Computed values

When SnGeTe$_2$ (space group R3m) (superlattice with a 1 + 1 repeat) is calculated with GGA-PBEsol, the density is 6.498 g/cm³, the mean distance to the nearest neighbour is 2.963 Å, the lattice constant a is 4.297 Å, the lattice constant c is 21.41 Å, the mean distance from Ge to its 6 nearest neighbours is 2.985 Å and the mean distance from Sn to its 6 nearest neighbours is 3.137 Å.